DFT results

## InGaAsSb (R3m), +1.2% biaxial strain in the (0001) plane
PBE+D3(BJ) results
cell volume per atom: 29.4 A^3/atom